Computed values

[the study of doping limits (r2SCAN+rVV10, against HSE06's band edges)] SiTeS [Cc]: p-type doping limit relative to the valence band maximum = -0.58 eV, depth of the n-type pinning level below the bottom of the conduction band = 0.15 eV, higher of the two doping limits, each measured into the gap from its band edge = 0.15 eV